Simulation summary

Ti2AlC (P6_3/mmc), He bound to the C vacancy by r²SCAN+rVV10 on rescaled r²SCAN geometries (remark: not checked against measurements) => log₁₀ c_v for 50% He trapping at 100 °C (c_v in vacancies per host atom) -2.8, log₁₀ c_v for 50% He trapping at 400 °C (c_v in vacancies per host atom) -1.7, log₁₀ c_v for 50% He trapping at 800 °C (c_v in vacancies per host atom) -1.2
ScAl (Pm-3m), He bound to the Al vacancy by PBEsol on rescaled r²SCAN geometries (remark: not checked against measurements) => log₁₀ c_v for 50% He trapping at 100 °C (c_v in vacancies per host atom) -18.3, log₁₀ c_v for 50% He trapping at 400 °C (c_v in vacancies per host atom) -10.4, log₁₀ c_v for 50% He trapping at 800 °C (c_v in vacancies per host atom) -6.8